Within r2SCAN meta-GGA, a missing calcium atom in CaF₂ (No. 225) (net spin 0 μB at charge 0 and 1 μB at charge -1) (remark: one vibration describes it poorly; from an extrapolated curve; such barriers missed their lab check, and real ones can be far lower) is found to have a hole capture barrier Eb (classical, CCD, initial charge state q = -1) of 0.36 eV.